compound & space group & case & theory & remark & (2+/0) level relative to the valence band maximum [eV] & (2+/0) level's depth below the conduction band minimum [eV] & acceptor ionization energy (0/−) [eV] & (0/−) level's depth below the conduction band minimum [eV] \\
\hline
MgCd$_{4}$Te$_{5}$ & R3m & point defect $\mathrm{Cd_{Te}}$, site 3a at 0 0 0.75 & HSE06 & further charges may be stable & 1.07 & 0.71 & 1.73 & 0.05 \\